{"formula": "bare Cu(111) slab", "case": "S atom (bonded to H and C, and to Cu of the surface) of intact adsorbed MeSH, coverage 1.14 per nm²", "xc": "r2SCAN on r2SCAN+rVV10 geometries", "Q_Bader of S (ground state) [e]": 0.04, "Bader charge of S with the core hole (hole charge included) [e]": -0.11, "number of electrons gained by the adsorbate on core-hole formation from Bader analysis, which overestimates the charge transfer": 0.60}
{"formula": "bare RuAl(110)", "case": "S atom (bonded to 2 O, and to 2 Ru of the surface) of intact adsorbed SO2, coverage 1.00 per nm²", "xc": "r2SCAN on r2SCAN+rVV10 geometries", "Q_Bader of S (ground state) [e]": 1.63, "Bader charge of S with the core hole (hole charge included) [e]": 1.08, "number of electrons gained by the adsorbate on core-hole formation from Bader analysis, which overestimates the charge transfer": 0.97}
{"formula": "amorphous HfO2 with 6.7 OH groups/nm²", "case": "S atom (in ClOS; bonded to O and Cl, and to O of the surface; accepting an H bond from O) of reacted SOCl2 (split into ClO2S (with O from the slab, on Hf) and Cl (on Hf)), coverage 0.84 per nm²", "xc": "r2SCAN on r2SCAN+rVV10 geometries", "remark": "one small patch, and a learned potential made the glass; other products may be lower; less sure, as electrons probably drifted into a level that the hole pulls down", "Bader charge of S with the core hole (hole charge included) [e]": 1.81, "number of electrons gained by the adsorbate on core-hole formation from Bader analysis, which overestimates the charge transfer": 0.61}
{"formula": "amorphous SiO2 with 4.1 OH groups/nm²", "case": "S atom (bonded to O and Si of the surface) of adsorbed atomic S, coverage 0.69 per nm²", "xc": "r2SCAN on r2SCAN+rVV10 geometries", "remark": "one small patch, and a learned potential made the glass; the surface is metastable, as it has a lower form; a bond of the surface opens", "Q_Bader of S (ground state) [e]": -0.15, "Bader charge of S with the core hole (hole charge included) [e]": 0.14, "number of electrons gained by the adsorbate on core-hole formation from Bader analysis, which overestimates the charge transfer": 0.71}
{"formula": "2H-WS2", "sg": "P6_3/mmc, No. 194", "case": "N_S–N_S complex, 2H polytype, at the measured lattice, charge 0", "xc": "r²SCAN", "S Bader charge (mean of 2 atoms, 4.1 Å from defect centre) [e]": -0.69, "S Bader charge (mean of 2 atoms, 4.2 Å from defect centre) [e]": -0.69, "Q_S (Bader, single atom at r = 4.7 Å from the defect centre) [e]": -0.69, "Q_S (Bader, single atom at r = 4.9 Å from the defect centre) [e]": -0.70}
{"formula": "bare Ru(0001)", "case": "S atom (bonded to H and C, and to 2 Ru of the surface) of intact adsorbed PhSH, coverage 0.99 per nm²", "xc": "r2SCAN on r2SCAN+rVV10 geometries", "remark": "at best metastable, as a reacted form is lower", "Q_Bader of S (ground state) [e]": -0.02, "Bader charge of S with the core hole (hole charge included) [e]": -0.21, "number of electrons gained by the adsorbate on core-hole formation from Bader analysis, which overestimates the charge transfer": 0.87}
{"formula": "AlNi", "sg": "Pm-3m, No. 221", "case": "sulfur hopping between interstitial positions, at the highest saddle for diffusion in three dimensions, S next to 2 Ni and 3 Al", "xc": "r²SCAN", "Bader charge on S [e]": -1.59, "QTAIM atomic basin volume of S [Å^3]": 16.8}
{"formula": "molybdenite (MoS2)", "sg": "P6_3/mmc, No. 194", "case": "O_S–v_Mo complex, 2H polytype, at the measured lattice, charge -2", "xc": "r²SCAN", "S Bader charge (mean of 2 atoms, 3.3 Å from defect centre) [e]": -0.68, "Q_S (Bader, single atom at r = 3.4 Å from the defect centre) [e]": -0.60, "Bader charge on a single Mo atom at 3.4 Å from the defect centre, the lower of 2 distinct values there [e]": 1.19, "Mo QTAIM charge (single atom, 3.4 Å from the defect centre, higher-valued of 2 site types there) [e]": 1.34, "S Bader charge (mean of 2 atoms, 4.0 Å from defect centre) [e]": -0.65, "Bader charge on a single Mo atom at 4.2 Å from the defect centre, the lower of 2 distinct values there [e]": 1.21}
{"formula": "alpha-Ge", "case": "S_Ge–O_i complex, at the measured lattice, charge 0, atom: S with 3 Ge at 2.32 to 2.41 Å and 1 O at 2.91 Å, part of the defect", "xc": "r²SCAN", "QTAIM atomic charge of S in the ground state [e]": -0.81}
{"formula": "TiSi2", "sg": "Fddd", "case": "S migration by the interstitial mechanism, at rest S takes a site of Si and pushes that atom out, at the highest saddle for diffusion in three dimensions, S next to 4 Si and 5 Ti, host Si displaced off the lattice sites", "xc": "r²SCAN", "Bader charge on S [e]": -1.64, "QTAIM atomic basin volume of S [Å^3]": 17.7}
{"formula": "ScAl3", "sg": "Pm-3m, No. 221", "case": "sulfur hopping between interstitial positions, at the highest saddle for diffusion in three dimensions, S next to 3 Al and 2 Sc", "xc": "r²SCAN", "Bader charge on S [e]": -1.99, "QTAIM atomic basin volume of S [Å^3]": 21.5}
{"formula": "bare Mo(110)", "case": "S atom (in CH3S; bonded to C, and to 3 Mo of the surface) of reacted MeSH (split into CH3S (on Mo) and H (on Mo)), coverage 0.89 per nm²", "xc": "r2SCAN on r2SCAN+rVV10 geometries", "remark": "other products may be lower", "Q_Bader of S (ground state) [e]": -0.66, "Bader charge of S with the core hole (hole charge included) [e]": -0.55, "number of electrons gained by the adsorbate on core-hole formation from Bader analysis, which overestimates the charge transfer": 0.77}
{"formula": "AlN", "sg": "P6_3mc, No. 186", "case": "S substituting for N at an IDB*-type inversion domain boundary on (10-10), charge +1", "xc": "r²SCAN", "Bader charge of S at the site nearest the fault plane [e]": -1.74, "nearest-neighbour distance of S at the site closest to the fault plane [Å]": 2.18, "Bader charge of S far from the fault [e]": -1.75, "nearest-neighbor distance of S far from the fault [Å]": 2.202}